[r2SCAN molecular dynamics] clean (0001) surface of ruthenium, recoil ejection of Ru from the surface, recoil atom: outermost Ru, Ru–Ru bonds to surface: 9, direction: outward normal, recoil energy: 8.643 eV, cell area: 0.76 nm², temperature: 0 K, trajectories: 1: highest force resisting the escape of Ru from the surface = 2.91 eV/Å, vertical distance risen by Ru at the point of strongest force = 1.64 Å, θ_exit (from the surface normal, as the Ru comes clear) = 2 deg, parallel kinetic energy E_∥ of Ru on clearing the surface = 0.00 eV, slab kinetic energy as the Ru atom clears the surface = 0.15 eV, largest displacement of any substrate atom when the ruthenium atom breaks free of the surface = 0.13 Å